Computed values

Calculations on V3Mn2Rh (space group P4/mmm) with r²SCAN + spin-orbit coupling yield an orbital moment per Mn atom (M ∥ c) of 0.010 μ_B, an orbital moment per Rh atom (M ∥ c) of 0.029 μ_B and an orbital contribution to the Mn magnetic moment with spins oriented along the a axis of 0.010 μ_B.
With r²SCAN + spin-orbit coupling, we obtain for CrNi15Sn4 (space group P4/mmm, No. 123) an orbital moment per Cr atom (M ∥ c) of -0.001 μ_B and an orbital contribution to the Cr magnetic moment with spins oriented along the a axis of 0.004 μ_B.